Computed values

According to r2SCAN, glide on (111) with slip vector 1/6[11-2] in intermetallic Cu3Au (Pm-3m) (interlayer gap 2.12 Å at the cut, equibiaxial tensile strain of 2% within the slip plane) has a slip vector magnitude of 1.555 Å. According to LAK on r2SCAN geometries, 4H-SiC (P63mc) with Al on 6.25% of the C sites (3.0×10²¹ cm⁻³) (periodic array of neutral dopants, site beside 4 Si (hexagonal), at the undoped r2SCAN lattice, site symmetry 3m, no spin-orbit coupling) (remark: not checked against measurements; another form is close in energy, and other methods may prefer it) has a calculated mean energy of the second-lowest majority-spin impurity band in the gap (above the valence band edge) of 1.44 eV, a calculated bottom of the second-lowest majority-spin impurity band in the gap (above the valence band edge) of 1.02 eV, a calculated top of the second-lowest majority-spin impurity band in the gap (above the valence band edge) of 2.80 eV, a filling of the second-lowest majority-spin impurity band in the gap of 97 %, a share on Al of the second-lowest majority-spin impurity band in the gap of 23 % and a weight of the second-lowest majority-spin in-gap impurity band on the atoms neighboring Al of 33 %. According to transition-state theory with Eckart tunneling on ωB97M-V//ωB97X-D3(BJ), the gas-phase oxidative addition WCp2 + CH3OH → WH(CH3O)Cp2 (remark: this method missed its lab check on rates; needs a change of spin, so may be far slower; may be far slower at low pressure; strong spin-orbit coupling is left out) has a log10(k_∞/k_coll) at 100 °C on the singlet surface of -9.8, a log10(k_∞/k_coll) at 200 °C on the singlet surface of -9.1, a log10(k_∞/k_coll) at 300 °C on the singlet surface of -8.6 and a log10(k_∞/k_coll) at 400 °C on the singlet surface of -8.2. According to r2SCAN, a Ga atom (neighbours O at 1.84, 1.85 and 1.89 Å; H at 1.59 Å; nearest metal In at 2.99 Å; 1.59 Å from the defect) at an O vacancy holding one H (charge +1; as H on metal; the missing O was bonded to 3 In and 1 Ga; nearest metals Ga at 1.8 Å, In at 2.3 Å, In at 2.4 Å, In at 2.8 Å and In at 3.7 Å) in indium gallium oxide (amorphous, 3 In per 1 Ga) (remark: not checked against measurements; a learned potential made the glass; without the cell's charged background, about 0.2 eV higher per unit of positive charge; with the core hole its sign may differ) has an initial-state ΔBE(Ga 1s) vs. the Ga mean in the defect-free film of 0.45 eV and an initial-state gallium 1s core-electron binding energy minus that of the same atom without the defect of 0.17 eV. At the rev-vdW-DF2 level, solid Ni(C14H23)2 (C14H23 has SMILES CC(C)c1cc(C(C)C)c(C(C)C)[cH-]1) (crystal of discrete molecules packed in P-1, 1 f.u. in the primitive cell) shows a d_avg(Ni–C) of 2.184 Å, a nearest C–H distance between neighboring molecules of 2.81 Å, a min. intermol. H-H dist. of 2.30 Å and a min. intermol. C-C dist. of 3.69 Å. According to HSE06 (partly with r2SCAN force constants) + T-matrix and Boltzmann transport, Fe on Ga's site in ZnInGaO4 (R3m) (ordered model, neutral, 5 unpaired electrons, averaged over directions) (remark: the same calculation in r2SCAN missed its lab check; leaves out scattering by the defect's spin or reorientation; the real, disordered material conducts heat much less well) has a lattice thermal conductivity κ_L (300 K, 1e17 defects/cm³) of 25.4 W/mK, a lattice component of the thermal conductivity at 300 K with 1 × 10¹⁸ defects per cm³ of 25.4 W/mK, a lattice thermal conductivity κ_l (300 K, 1e19 defects/cm³) of 25.4 W/mK, a κ_ph (T = 300 K, N_def = 1 × 10²⁰ cm⁻³) of 25.2 W/mK and a 300 K lattice thermal conductivity at a defect density of 1E21 cm-3 of 23.9 W/mK. At the HSE06 level, a V_Zn + 2H complex near the amorphous Al2O3/amorphous InGaZn4O7 interface (d_int = 2.4 Å (in a-InGaZn4O7, from interface #1)) (remark: one site in one model; this method missed its lab check) shows an isotropic O-17 hyperfine coupling constant of the atom with the largest spin density, charge state +1 of -54.1 MHz. At the B3LYP-D4/C-PCM level, the second transition state in the aqueous cleavage of the Si-Br bond of Si(SiH3)3-Br (a cluster model of silicon after a halogen's etch) by water (helped by H3PO4) (3 further explicit waters, etchant at 1 mol/L, associative path; at this point: Si-Br breaks and 2 H transfers) shows a distance between the central Si and the leaving Br of 3.061 Å and a magnitude of the unstable-mode frequency of 589 cm^-1. At the scalar-relativistic ωB97M-V level, a single gas-phase pair of neutral Zn and Y atoms (lowest electronic state found, relative to the separated-atom limit) (remark: not checked against measurements) shows a pair potential V(r) at r = 1.2 Å of 56.32 eV, a pair potential V(r) at r = 1.3 Å of 37.92 eV, a pair potential V(r) at r = 1.4 Å of 25.95 eV, a pair potential V(r) at r = 1.5 Å of 18.06 eV, a pair potential V(r) at r = 1.6 Å of 12.72 eV and a pair potential V(r) at r = 1.8 Å of 6.497 eV. According to r2SCAN-D4/SMD//B3LYP-D4, the aqueous cleavage of the Si-Br bond of SiH(SiH3)2-Br (a cluster model of silicon after a halogen's etch) by HF2⁻ (3 further explicit waters, etchant at 1 mol/L, associative path) (remark: this method missed its lab check) has a Gibbs energy of activation at 25 °C taken as the largest increase from the reactants or any preceding minimum of 64.5 kJ mol⁻¹ and a log10 of the Eyring rate constant per bond (s⁻¹) at 25 °C and 1 M etchant of 1.5. According to rev-vdW-DF2, MoO2(acac)2 adsorbed on Mo(110) precovered with 9.1 H per nm² (1.75 nm² cell, acac: acetylacetonate) has a net atoms-in-molecules (AIM) charge of the adsorbate of -2.24 e, an adsorption-induced work function change of -0.88 eV and a top harmonic vibrational frequency of the adsorbed species of 3114 cm^-1. At the ωB97M-V//ωB97X-D3(BJ) level, ZnF⁺ formation from gaseous ZnHF⁺ by neutral loss of H (remark: not checked against measurements) shows a 0 K dissociation energy of 0.62 eV. According to HSE06+D3(BJ)//r2SCAN+rVV10, Cu_2 on Si(111):CH3, one CH3 per outermost Si atom (putative global minimum, unreacted with the surface) (remark: the same calculation in r2SCAN+rVV10 missed its lab check; an atom lies within the surface; may include a change of the surface itself; includes the cost of raising sunken adatoms to the surface) has an energy per atom to break the cluster up completely into isolated adatoms on the surface of -0.56 eV and a ΔE for detaching one adatom to infinite separation on the surface of -1.12 eV. At the PBEsol level, the band of the Al-O stretch of OH bonded to two Al (mixed with the bend of OH bonded to two Al; 2 modes per cell) at the reacting site after the step O-H* + O-MoF5* → (O)2MoF4* + HF (earlier: MoF6 binds at O-H and loses F as HF) on OH-terminated α-Al2O3(0001) with 15.3 bridging OH nm⁻² (supercell cross-section 1.4 nm²) (remark: such values missed their lab check in r2SCAN+rVV10; the product may have lower forms; less sure, as it couples to atoms that were held) shows a harmonic vibrational frequency (intensity-weighted average) of 679 cm^-1. At the a collision-limit estimate on ωB97M-V//PBE0-D3(BJ) with Lindemann falloff level, the gas-phase reaction WOF2 → WOF + F (remark: not checked against measurements; the products need a change of spin) shows a log10(k_max / s⁻¹) at 300 °C in 100 Pa N2, with k_max an upper bound on the rate constant of -39.3. At the PBEsol level, polar orthorhombic HfO2 (No. 29) with 6.25% of the anions replaced by N and 3.12% of the O sites vacant to balance charge (Hf32O58N4 cell at zero stress, coherent polarization reversal along the Pbcm pathway, O ions moving across the cation planes) (remark: the same calculation in r2SCAN+rVV10 missed its lab check; real films switch at far lower fields) shows an intrinsic coercive field from the maximum slope of the switching path, forward of 22.8 MV/cm and an intrinsic coercive field for backward switching, from the steepest slope of the energy path of 20.1 MV/cm. At the r2SCAN-D4/SMD//B3LYP-D4 with no outer waters level, the binding of C2H2O4 to [SiO2(OH)2]²⁻ in water to give [Si(C2O4)(OH)4]²⁻ (ligand, in any protonation state: oxalate) (remark: not checked against measurements, and ωB97M-V/SMD's mean absolute error on binding constants is 8.1 log units) shows a log10(K_eq) at T = 25 °C of 22.2. At the BEEF-vdW on rev-vdW-DF2 geometries level, an ordered monolayer of the phosphonic acid C8H19O3P (R-PO(OH)2 → RPO3H* + ½ H2, R = octyl) on bare Ir(111) (remark: this kind of calculation missed its lab check) shows a surface density that minimises the energy per adsorbed molecule (3.93, 4.49 and 5.24 compared) of 4.49 molecules/nm². At the LDA level, wurtzite Ga0.75Sc0.25N with Y on 12.5% of the cation sites (stress-free, one quasi-random Ga30Sc12Y6N48 cell) (remark: the same calculation in r2SCAN+rVV10 missed its lab check) shows a high-frequency dielectric constant perpendicular to the c axis of 6.33 and a high-frequency dielectric constant parallel to the c axis of 6.53. According to r2SCAN, an O atom (bonded to 2 In, 1 Ga and 1 Zn at 1.93 to 2.42 Å) in amorphous In-Ga-Zn-O (In:Ga:Zn = 2:1:1) (non-defective cell, melt-quench realization 4) (remark: such values missed their lab check; a learned potential made the glass) has a ¹⁷O quadrupolar coupling constant C_Q of -1.94 MHz and an EFG tensor asymmetry of 0.88. According to HSE06, a substitutional yttrium impurity at the silicon site (Y_{Si}) in beta-silicon nitride (charge 0, spin 1/2, about Cs symmetry, nucleus: N with 2 Si at 1.73 Å and 1 Y at 2.17 Å, with the most spin) has an a_iso(¹⁴N) of 21.9 MHz, an axial part b of the ¹⁴N hyperfine interaction (A∥ = a_iso + 2b) of 33.6 MHz, a C_Q(¹⁴N) of 4.88 MHz, an asymmetry parameter of the electric-field-gradient (EFG) tensor of 0.83, a site spin magnetisation (Voronoi-cell integration) of 0.687 electrons and a s-orbital spin population in the atom's PAW sphere of 0.017 electrons. At the rev-vdW-DF2 level, the reaction Al(iPr-amd)I* → AlI* + iPr-amd* on Al/Co-terminated CoAl(110) (iPr-amd: N,N'-diisopropylacetamidinate) (remark: this method puts whole depositions too far uphill; a bond is so stretched that an adsorbate may be little more than its pieces) shows a reaction energy at infinite separation of the adsorbed species of 1.03 eV. According to r2SCAN molecular dynamics, one impact of a neutral 25 eV He atom on one-layer-thick 2D MoS2 (incident along the normal, on a line that passes 1.44 Å from S at the top and 1.89 Å from S at the top, slab at 0 K) (remark: not checked against measurements; one trajectory, not a mean) has a number of ruptured substrate bonds in the final configuration of 0.00. According to LDA, perovskite SrHfO3 with 2 Al for Hf and 1 O vacancy in 8 formula units (lowest arrangement found, stress-free, space group Amm2, pseudocubic axes a ≤ b ≤ c) (remark: not checked against measurements; includes local shifts around the defects) has an average polar shift of Hf in the a direction of 0.005 Å, a mean polar displacement Δ_Hf along b of 0.005 Å, a site-averaged Hf polar displacement δ_c of 0.000 Å and an ionic polarization calculated from formal charges of 0.6 μC/cm².